DFT results

| crystal | space group | case | functional | result |
|---|---|---|---|---|
| Sn4Si3 | R3m | - | vdW-DF2 | density of electronic states g(E) within roughly 0.4 eV on either side of the Fermi level 0.106 states/eV per atom |
| Ba3Bi2O7 | I4/mmm | - | SCAN+rVV10 | density of electronic states g(E) within roughly 0.4 eV on either side of the Fermi level 0.132 states/eV per atom |
| Y6Ag4AlGa | C2/m | +0.8% biaxial strain in the (010) plane | r2SCAN | density of electronic states g(E) within roughly 0.4 eV on either side of the Fermi level 0.732 states/eV per atom; energy relative to the unstrained structure 1.182 meV/atom; mean in-plane normal stress in the tension-positive convention 0.886 GPa |
| CoPdAu2In | P3m1 | - | r2SCAN | density of electronic states g(E) within roughly 0.4 eV on either side of the Fermi level 0.466 states/eV per atom; maximum local spin moment 2.138 Bohr magnetons |
| Ti8C2N3 | C2/m | under 3 GPa | v2-sregTM | density of electronic states g(E) within roughly 0.4 eV on either side of the Fermi level 0.510 states/eV per atom |
| FePd5Sb | P4/mmm | -2.25% axial strain in the [110] direction | AM05 | density of electronic states g(E) within roughly 0.4 eV on either side of the Fermi level 0.551 states/eV per atom; maximum local spin moment 3.305 Bohr magnetons |
| CdWSe4 | P2/c | on the lattice of MgWSe4 | r2SCAN | density of electronic states g(E) within roughly 0.4 eV on either side of the Fermi level 0.265 states/eV per atom |
| UMo6S8 | R-3 | under biaxial strain of +3% in the (10-10) plane, other dimensions fixed | PBEsol+D3(BJ)-ATM | density of electronic states g(E) within roughly 0.4 eV on either side of the Fermi level 0.602 states/eV per atom; spin polarisation in the vicinity of the Fermi level 65.17 % |
| HfZr3Co4Pt4In4 | P-43m | ↑↑↓↓ spin order | HISS | density of electronic states g(E) within roughly 0.4 eV on either side of the Fermi level 0.153 states/eV per atom; maximum local spin moment 1.906 Bohr magnetons |
| NbMoSe4 | R3m | - | GFN1-xTB (tight binding) | density of electronic states g(E) within roughly 0.4 eV on either side of the Fermi level 0.513 states/eV per atom |
| C20H16Br4FeS8Se8 | P-1 | +0.5% axial strain in the [010] direction | SOGGA | density of electronic states g(E) within roughly 0.4 eV on either side of the Fermi level 0.128 states/eV per atom; spin polarisation in the vicinity of the Fermi level -43.60 %; maximum local spin moment 3.610 Bohr magnetons |
| Nb7C2N5 | Immm | under biaxial strain of +2% in the (010) plane, other dimensions fixed | r2SCAN | density of electronic states g(E) within roughly 0.4 eV on either side of the Fermi level 0.424 states/eV per atom; energy relative to the unstrained structure 18.02 meV/atom; mean in-plane normal stress in the tension-positive convention 12.78 GPa |
| Sc3MoHf3N8 | R-3m | - | r2SCAN | density of electronic states g(E) within roughly 0.4 eV on either side of the Fermi level 0.327 states/eV per atom |
| Co2PtSiGe | Amm2 | under 6 GPa | PBEsol | density of electronic states g(E) within roughly 0.4 eV on either side of the Fermi level 0.789 states/eV per atom; maximum local spin moment 0.807 Bohr magnetons |
| Pd9NiAg2 | P4/mmm | - | WC | density of electronic states g(E) within roughly 0.4 eV on either side of the Fermi level 1.262 states/eV per atom; spin polarisation in the vicinity of the Fermi level -20.30 % |
| Ti3TaNb2GeSi2 | Amm2 | - | HSE06 | density of electronic states g(E) within roughly 0.4 eV on either side of the Fermi level 0.560 states/eV per atom |